At the time-dependent r2SCAN level, Mo6ReIr (Pm-3) shows a main EELS peak energy (TDDFT) of 25.7 eV. According to time-dependent r2SCAN, RuBeP (Pnma) has a main EELS peak energy (TDDFT) of 24.0 eV. According to time-dependent r2SCAN, SiB (P6₃/mmc) has a main EELS peak energy (TDDFT) of 20.8 eV. At the time-dependent r2SCAN level, pyrite FeS2 (Pa-3) shows a main EELS peak energy (TDDFT) of 25.4 eV.